Q: What does BEEF-vdW give for BiInO₂S [P4mm, #99] (remark: doubtful)?
A: The hole conductivity effective mass (directional harmonic mean) is 0.929 m0.

Q: What does DFT-PBEsol give for MgK2ZnH2F4 [I4/mmm]?
A: The hole conductivity effective mass (directional harmonic mean) is 3.515 m0, the G_Hill is 28.11 GPa, the modulus of elasticity (Hill average) is 68.96 GPa, the highest phonon frequency at q = 0 for the cell used in the calculation is 1746 cm-1, the Poisson's ratio νH in the Hill approximation is 0.227 and the isotropic aggregate VP is 5.047 km s⁻¹.

Task: estimate the OFR2 result for Ca₂TiGeO₆ [Fm3̄m, #225].
Answer: hole conductivity effective mass (directional harmonic mean) 1.082 m0

Task: estimate the r2SCAN+SOC result for Mg₃PBrI₂ [Pm, #6] (remark: doubtful).
Answer: hole conductivity effective mass (directional harmonic mean) 0.681 m0

Q: What does DFT (LDA) give for KYSSe [R3m, #160]?
A: The hole conductivity effective mass (directional harmonic mean) is 0.458 m0.

Task: estimate the DFT-PBEsol result for Cu₂CdGeSeS₃ [P1, #1] (remark: doubtful: the gap is so narrow that the bands may be inverted).
Answer: hole conductivity effective mass (directional harmonic mean) 0.388 m0

Task: estimate the DFT-r2SCAN result for the barium strontium silver sulfide BaSrAg₄S₄ [C2/m, #12].
Answer: hole conductivity effective mass (directional harmonic mean) 0.483 m0, highest phonon frequency at q = 0 for the cell used in the calculation 264.1 cm-1 and enthalpy of mixing ΔH_mix from the P3̄m1 end members SrAg₂S₂ and BaAg₂S₂ 6.427 meV atom⁻¹

Q: What does DFT-r2SCAN give for Zn₈SeTe₇ [P4̄2m, #111]?
A: The hole conductivity effective mass (directional harmonic mean) is 0.232 m0.